DFT results

## Rh3Sn4 (R-3m), substitutional Ag impurity at the Rh site (next to 2 Rh and 6 Sn), 1 out of 12
OFR2 results
DOS near E_F (about ±0.4 eV): 0.421 states/eV per atom

## ordered W0.8Mo0.2 (I4/m), neutral W antisite on the Mo site, 25-atom supercell
DFT (PBEsol) results
DOS near E_F (about ±0.4 eV): 0.528 states/eV per atom

## CrAg3S4 (I-42m)
TASK results
DOS near E_F (about ±0.4 eV): 0.389 states/eV per atom
DOS spin polarization near E_F: 68.09 %
largest atomic spin magnetic moment: 2.074 μB

## Sn4GeSi9 (Cm), neutral Sn vacancy (site 4 of 4), 42-atom cell
HSE12s results
remark: doubtful: a label or description may not fit the structure that was computed
DOS near E_F (about ±0.4 eV): 0.121 states/eV per atom

## HfAgZn14 (Amm2), neutral Zn vacancy (next to 1 Ag, 1 Hf and 12 Zn), 32-atom cell
DFT (r2SCAN) results
DOS near E_F (about ±0.4 eV): 0.299 states/eV per atom

## V4SO7 (Imm2), near pair
OFR2 results
DOS near E_F (about ±0.4 eV): 0.409 states/eV per atom
DOS spin polarization near E_F: 79.12 %
total magnetic moment per cell: 6.002 μB
largest atomic spin magnetic moment: 1.509 μB

## Fe3O4 (I41/amd)
DFT (PBEsol) results
DOS near E_F (about ±0.4 eV): 0.861 states/eV per atom
DOS spin polarization near E_F: -94.01 %
largest atomic spin magnetic moment: 3.148 μB
experiment: Fe3O4 (Fd-3m): ordered moment 3.6 μB (single crystal, for Fe, 298 K, B (octahedral) site, possibly 1.2% Ti, room temperature uncertain)

## Mg2IrAl3 (P63/mmc)
HSEsol results
DOS near E_F (about ±0.4 eV): 0.329 states/eV per atom

## Nb3Mo4 (R-3)
vdW-DF2 results
DOS near E_F (about ±0.4 eV): 0.635 states/eV per atom

## ZrS (P4/nmm), substitutional Pb impurity at the Zr site, 1 out of 16
hybrid DFT (HSE06) results
DOS near E_F (about ±0.4 eV): 0.442 states/eV per atom

## TaMo3Si2Ge6 (Pm), neutral Ta-on-Mo antisite (next to 5 Ge and 4 Si), 24-atom cell
HISS results
DOS near E_F (about ±0.4 eV): 0.203 states/eV per atom

## ordered Ag7Sn0.5Ge0.5 (Amm2), neutral Ag vacancy (site 5 of 7), 32-atom supercell
hybrid DFT (HSE06) results
DOS near E_F (about ±0.4 eV): 0.265 states/eV per atom

## ordered Ge1.5Si3.5C (Cm), neutral Ge vacancy (next to 4 Si), 36-atom supercell
hybrid DFT (HSE06) results
DOS near E_F (about ±0.4 eV): 0.050 states/eV per atom

## Cu2GeS3 (Imm2)
hybrid DFT (HSE06) results
DOS near E_F (about ±0.4 eV): 0.015 states/eV per atom

## RuCo5Al6 (Cmmm), Ni substituting for Co (site 3 of 3), 5% Ni
mBEEF results
DOS near E_F (about ±0.4 eV): 0.279 states/eV per atom

## Ta3CrSe8 (P-6m2), neutral He interstitial, 36-atom cell
rMS-RPBEl results
remark: not the ground state
DOS near E_F (about ±0.4 eV): 0.554 states/eV per atom
DOS spin polarization near E_F: 10.99 %
total magnetic moment per cell: 9.354 μB
largest atomic spin magnetic moment: 2.637 μB